{"compound": "Si4 Ti1 W1", "space_group": "P4/mmm, #123", "method": "GGA-PBEsol", "formation energy from the elements [eV/atom]": -0.5}
{"compound": "Cu4 Pb9 S2 Se9", "space_group": "C2/m, #12", "method": "r²SCAN", "remark": "without spin-orbit coupling", "calculated energy band gap [eV]": 0.3}
{"compound": "Fe2 Mn5", "space_group": "C2/c, #15", "method": "r2SCAN+DMFT at 600 K with a fixed double counting", "sensitivity of the electrical resistivity to a factor-of-ten decrease in the assumed scattering rate [%]": 4, "DMFT power factor in the paramagnetic state at 600 K [μW/(cm K²)]": 0.0, "electronic thermal conductivity κe in the paramagnetic state at 600 K from DMFT [W/mK]": 14.0}
{"compound": "N4 Nb1 Sc2 Zr1", "space_group": "R-3m, #166", "method": "r²SCAN", "formation energy from the elements [eV/atom]": -1.9}